Simulation summary

LaAlO3 in I4/mcm, #140, neutral aluminum vacancy, 40-atom supercell by PBE → maximum local spin moment 0.197 μB
VInB2O6 in R-3, #148 by PBE (remark: doubtful) → maximum local spin moment 1.843 μB
CoNi2Cl5Br in Cm by PBEsol → maximum local spin moment 2.426 μB
NaCrO2 in C2/m, #12 by rSCAN → maximum local spin moment 2.811 μB
Ti2Pt2GeSi in P-4m2, #115, neutral titanium vacancy (site 1 of 2), 48-atom simulation cell, -0.75% equibiaxial strain parallel to (001) by PBE → maximum local spin moment 0.134 μB
ZnAlCrS4 in Imma, #74 by r2SCAN+rVV10 → maximum local spin moment 2.746 μB
MnS in R-3m, #166 by PBE → maximum local spin moment 4.058 μB [expt.: MnS (α, Fm-3m): ordered moment 5 μB (for Mn, 4.2 K)]
sinoite (Si2N2O), substitutional boron impurity at the silicon site, substituted fraction x = 1/12 by PBEsol → maximum local spin moment 0.170 μB